[r2SCAN] TiAg2GeO5 (Cmc21, No. 36): electric field gradient (EFG) Vzz at titanium nuclei = 3.57 ×10²¹ V/m², electric field gradient asymmetry η at the titanium nucleus = 0.01, magnitude of CQ(Ti) = 21.3 MHz, position of the highest-frequency peak in the titanium NQR spectrum = 4.57 MHz, electric field gradient (EFG) Vzz at germanium nuclei = -5.69 ×10²¹ V/m², electric field gradient asymmetry η at the germanium nucleus = 0.19
[r²SCAN+rVV10] RaKAsS4 (P21/m, No. 11): electric field gradient (EFG) Vzz at arsenic nuclei = 3.60 ×10²¹ V/m², electric field gradient asymmetry η at the arsenic nucleus = 0.04, magnitude of CQ(As) = 27.0 MHz, position of the highest-frequency peak in the arsenic NQR spectrum = 13.5 MHz
[r2SCAN] Cu2HgGeSe2S2 (C2): electric field gradient (EFG) Vzz at copper nuclei = -1.80 ×10²¹ V/m², electric field gradient asymmetry η at the copper nucleus = 0.54, magnitude of CQ(Cu) = 9.57 MHz, position of the highest-frequency peak in the copper NQR spectrum = 5.01 MHz, electric field gradient (EFG) Vzz at germanium nuclei = -0.96 ×10²¹ V/m², electric field gradient asymmetry η at the germanium nucleus = 0.14
[r2SCAN] BeLuRbS3 (Cmcm, No. 63): electric field gradient (EFG) Vzz at rubidium nuclei = -3.30 ×10²¹ V/m², electric field gradient asymmetry η at the rubidium nucleus = 0.82, magnitude of CQ(Rb) = 10.6 MHz, position of the highest-frequency peak in the rubidium NQR spectrum = 5.88 MHz, electric field gradient (EFG) Vzz at lutetium nuclei = 10.6 ×10²¹ V/m², electric field gradient asymmetry η at the lutetium nucleus = 0.10
[r²SCAN+U] NaTl3Cu4Te2O12 (C2/m): electric field gradient (EFG) Vzz at sodium nuclei = -1.02 ×10²¹ V/m², electric field gradient asymmetry η at the sodium nucleus = 0.67, magnitude of CQ(Na) = 2.58 MHz, position of the highest-frequency peak in the sodium NQR spectrum = 1.38 MHz, electric field gradient (EFG) Vzz at copper nuclei = -14.5 ×10²¹ V/m², electric field gradient asymmetry η at the copper nucleus = 0.21
[r²SCAN+U] Fe2Ho2O7 (Fd-3m, No. 227): electric field gradient (EFG) Vzz at iron nuclei = 2.80 ×10²¹ V/m², electric field gradient asymmetry η at the iron nucleus = 0.00
[r²SCAN+rVV10] La4SrTe5 (I4/mmm, No. 139): electric field gradient (EFG) Vzz at strontium nuclei = 1.37 ×10²¹ V/m², electric field gradient asymmetry η at the strontium nucleus = 0.00, magnitude of CQ(Sr) = 10.1 MHz, position of the highest-frequency peak in the strontium NQR spectrum = 1.68 MHz
[r2SCAN] GaPdNi (P4/nmm, No. 129): electric field gradient (EFG) Vzz at nickel nuclei = 1.36 ×10²¹ V/m², electric field gradient asymmetry η at the nickel nucleus = 0.00, magnitude of CQ(Ni) = 5.35 MHz, position of the highest-frequency peak in the nickel NQR spectrum = 2.67 MHz, electric field gradient (EFG) Vzz at palladium nuclei = -5.39 ×10²¹ V/m², electric field gradient asymmetry η at the palladium nucleus = 0.00
[r²SCAN+rVV10] platinic oxide (PtO2) (Cmce, No. 64): electric field gradient (EFG) Vzz at oxygen nuclei = -8.19 ×10²¹ V/m², electric field gradient asymmetry η at the oxygen nucleus = 0.02, magnitude of CQ(O) = 5.07 MHz, position of the highest-frequency peak in the oxygen NQR spectrum = 1.52 MHz
[r²SCAN+rVV10] Bi2PdCa (P4/nmm, No. 129): electric field gradient (EFG) Vzz at calcium nuclei = -0.80 ×10²¹ V/m², electric field gradient asymmetry η at the calcium nucleus = 0.00, magnitude of CQ(Ca) = 0.785 MHz, position of the highest-frequency peak in the calcium NQR spectrum = 0.168 MHz, electric field gradient (EFG) Vzz at palladium nuclei = 3.20 ×10²¹ V/m², electric field gradient asymmetry η at the palladium nucleus = 0.00
[r²SCAN+rVV10] diammonium hexachloropalladate ((NH4)2PdCl6) (Fm-3m, No. 225): electric field gradient (EFG) Vzz at chlorine nuclei = 26.9 ×10²¹ V/m², electric field gradient asymmetry η at the chlorine nucleus = 0.00, magnitude of CQ(Cl) = 53.1 MHz, position of the highest-frequency peak in the chlorine NQR spectrum = 26.5 MHz
[r2SCAN] Nb6InTe3Se5 (P-6, No. 174): electric field gradient (EFG) Vzz at indium nuclei = -3.71 ×10²¹ V/m², electric field gradient asymmetry η at the indium nucleus = 0.00, magnitude of CQ(In) = 69.2 MHz, position of the highest-frequency peak in the indium NQR spectrum = 11.5 MHz, electric field gradient (EFG) Vzz at tellurium nuclei = 4.98 ×10²¹ V/m², electric field gradient asymmetry η at the tellurium nucleus = 0.41
[r2SCAN] Pt2Fe (I4/mmm, No. 139): electric field gradient (EFG) Vzz at iron nuclei = 2.09 ×10²¹ V/m², electric field gradient asymmetry η at the iron nucleus = 0.00
[r2SCAN] Rh2AuSe4 (Fd-3m, No. 227): electric field gradient (EFG) Vzz at gold nuclei = 0.00 ×10²¹ V/m², electric field gradient (EFG) Vzz at rhodium nuclei = -3.15 ×10²¹ V/m², electric field gradient asymmetry η at the rhodium nucleus = 0.00, electric field gradient (EFG) Vzz at selenium nuclei = 6.99 ×10²¹ V/m², electric field gradient asymmetry η at the selenium nucleus = 0.00
[r2SCAN] Ba2NF (R-3m, No. 166): electric field gradient (EFG) Vzz at barium nuclei = 3.68 ×10²¹ V/m², electric field gradient asymmetry η at the barium nucleus = 0.00, magnitude of CQ(Ba) = 21.0 MHz, position of the highest-frequency peak in the barium NQR spectrum = 10.5 MHz, electric field gradient (EFG) Vzz at nitrogen nuclei = 0.53 ×10²¹ V/m², electric field gradient asymmetry η at the nitrogen nucleus = 0.00
[r²SCAN+rVV10] AgTlRbCl3 (P21/m, No. 11): electric field gradient (EFG) Vzz at rubidium nuclei = -2.51 ×10²¹ V/m², electric field gradient asymmetry η at the rubidium nucleus = 0.34, magnitude of CQ(Rb) = 8.11 MHz, position of the highest-frequency peak in the rubidium NQR spectrum = 4.13 MHz, electric field gradient (EFG) Vzz at thallium nuclei = 6.35 ×10²¹ V/m², electric field gradient asymmetry η at the thallium nucleus = 0.37
[r²SCAN+rVV10] lead(II) hexacyanoferrate(II) (Pb2Fe(CN)6) (P-3, No. 147): electric field gradient (EFG) Vzz at lead nuclei = -18.4 ×10²¹ V/m², electric field gradient asymmetry η at the lead nucleus = 0.00, electric field gradient (EFG) Vzz at iron nuclei = -0.89 ×10²¹ V/m², electric field gradient asymmetry η at the iron nucleus = 0.00, electric field gradient (EFG) Vzz at carbon nuclei = -6.42 ×10²¹ V/m², electric field gradient asymmetry η at the carbon nucleus = 0.10
[r2SCAN] PtGdSi (I41md, No. 109): electric field gradient (EFG) Vzz at gadolinium nuclei = 2.62 ×10²¹ V/m², electric field gradient asymmetry η at the gadolinium nucleus = 0.87, magnitude of CQ(Gd) = 80.6 MHz, position of the highest-frequency peak in the gadolinium NQR spectrum = 45.1 MHz, electric field gradient (EFG) Vzz at silicon nuclei = 2.16 ×10²¹ V/m², electric field gradient asymmetry η at the silicon nucleus = 0.33
[r²SCAN+U] IrCo2Sr3O9 (C2, No. 5): electric field gradient (EFG) Vzz at cobalt nuclei = 15.9 ×10²¹ V/m², electric field gradient asymmetry η at the cobalt nucleus = 0.19, magnitude of CQ(Co) = 162 MHz, position of the highest-frequency peak in the cobalt NQR spectrum = 34.5 MHz
[r2SCAN] Ga6Cu6Hf (Immm, No. 71): electric field gradient (EFG) Vzz at hafnium nuclei = 3.93 ×10²¹ V/m², electric field gradient asymmetry η at the hafnium nucleus = 0.89, magnitude of CQ(Hf) = 320 MHz, position of the highest-frequency peak in the hafnium NQR spectrum = 62.8 MHz
[r2SCAN] BaInSi (Imma): electric field gradient (EFG) Vzz at barium nuclei = -4.04 ×10²¹ V/m², electric field gradient asymmetry η at the barium nucleus = 0.15, magnitude of CQ(Ba) = 23.1 MHz, position of the highest-frequency peak in the barium NQR spectrum = 11.6 MHz, electric field gradient (EFG) Vzz at indium nuclei = 6.42 ×10²¹ V/m², electric field gradient asymmetry η at the indium nucleus = 0.49
[r²SCAN+rVV10] GaAuTe3 (P-1, No. 2): electric field gradient (EFG) Vzz at gallium nuclei = -4.46 ×10²¹ V/m², electric field gradient asymmetry η at the gallium nucleus = 0.44, magnitude of CQ(Ga) = 18.4 MHz, position of the highest-frequency peak in the gallium NQR spectrum = 9.52 MHz
[r2SCAN] BiCaO3 (Pnma, No. 62): electric field gradient (EFG) Vzz at calcium nuclei = 3.44 ×10²¹ V/m², electric field gradient asymmetry η at the calcium nucleus = 0.48, magnitude of CQ(Ca) = 3.39 MHz, position of the highest-frequency peak in the calcium NQR spectrum = 0.710 MHz, electric field gradient (EFG) Vzz at bismuth nuclei = -26.4 ×10²¹ V/m², electric field gradient asymmetry η at the bismuth nucleus = 0.84
[r2SCAN] FeMn2 (Cmcm, No. 63): electric field gradient (EFG) Vzz at iron nuclei = 4.23 ×10²¹ V/m², electric field gradient asymmetry η at the iron nucleus = 0.64
[r²SCAN+rVV10] ThCuKSe2S (Cmcm, No. 63): electric field gradient (EFG) Vzz at selenium nuclei = 12.3 ×10²¹ V/m², electric field gradient asymmetry η at the selenium nucleus = 0.18, electric field gradient (EFG) Vzz at sulfur nuclei = 6.11 ×10²¹ V/m², electric field gradient asymmetry η at the sulfur nucleus = 0.50, magnitude of CQ(S) = 10.3 MHz, position of the highest-frequency peak in the sulfur NQR spectrum = 5.33 MHz
[r2SCAN] Ta6PbCs2Cl18 (R-3, No. 148): electric field gradient (EFG) Vzz at cesium nuclei = 2.24 ×10²¹ V/m², electric field gradient asymmetry η at the cesium nucleus = 0.00, magnitude of CQ(Cs) = 0.186 MHz, position of the highest-frequency peak in the cesium NQR spectrum = 0.040 MHz, electric field gradient (EFG) Vzz at lead nuclei = -1.54 ×10²¹ V/m², electric field gradient asymmetry η at the lead nucleus = 0.00
[r2SCAN] La2ScPd4Ga3 (P-4m2): electric field gradient (EFG) Vzz at lanthanum nuclei = 4.57 ×10²¹ V/m², electric field gradient asymmetry η at the lanthanum nucleus = 0.89, magnitude of CQ(La) = 22.8 MHz, position of the highest-frequency peak in the lanthanum NQR spectrum = 4.46 MHz, electric field gradient (EFG) Vzz at scandium nuclei = 3.12 ×10²¹ V/m², electric field gradient asymmetry η at the scandium nucleus = 0.00
[r2SCAN] RhCo8Se8 (Fm-3m, No. 225): electric field gradient (EFG) Vzz at cobalt nuclei = 3.17 ×10²¹ V/m², electric field gradient asymmetry η at the cobalt nucleus = 0.41, magnitude of CQ(Co) = 32.2 MHz, position of the highest-frequency peak in the cobalt NQR spectrum = 6.78 MHz, electric field gradient (EFG) Vzz at rhodium nuclei = -0.65 ×10²¹ V/m², electric field gradient asymmetry η at the rhodium nucleus = 0.34
[r²SCAN+rVV10] GaRbTe2 (I4/mcm, No. 140): electric field gradient (EFG) Vzz at rubidium nuclei = 5.24 ×10²¹ V/m², electric field gradient asymmetry η at the rubidium nucleus = 0.00, magnitude of CQ(Rb) = 16.9 MHz, position of the highest-frequency peak in the rubidium NQR spectrum = 8.45 MHz, electric field gradient (EFG) Vzz at gallium nuclei = -1.57 ×10²¹ V/m², electric field gradient asymmetry η at the gallium nucleus = 0.00
[r2SCAN] FeRh2Pd (P4/mmm): electric field gradient (EFG) Vzz at iron nuclei = -0.95 ×10²¹ V/m², electric field gradient asymmetry η at the iron nucleus = 0.50, electric field gradient (EFG) Vzz at rhodium nuclei = 0.84 ×10²¹ V/m², electric field gradient asymmetry η at the rhodium nucleus = 0.06, electric field gradient (EFG) Vzz at palladium nuclei = 2.18 ×10²¹ V/m², electric field gradient asymmetry η at the palladium nucleus = 0.24
[r2SCAN] Ru2GeP (P21/c, No. 14): electric field gradient (EFG) Vzz at germanium nuclei = -9.51 ×10²¹ V/m², electric field gradient asymmetry η at the germanium nucleus = 0.39, magnitude of CQ(Ge) = 45.1 MHz, position of the highest-frequency peak in the germanium NQR spectrum = 7.42 MHz, electric field gradient (EFG) Vzz at phosphorus nuclei = -3.42 ×10²¹ V/m², electric field gradient asymmetry η at the phosphorus nucleus = 0.63
[r²SCAN+rVV10] ZrHSeBr (R3m, No. 160): electric field gradient (EFG) Vzz at zirconium nuclei = 2.16 ×10²¹ V/m², electric field gradient asymmetry η at the zirconium nucleus = 0.00, magnitude of CQ(Zr) = 9.19 MHz, position of the highest-frequency peak in the zirconium NQR spectrum = 2.76 MHz, electric field gradient (EFG) Vzz at hydrogen nuclei = -0.63 ×10²¹ V/m², electric field gradient asymmetry η at the hydrogen nucleus = 0.00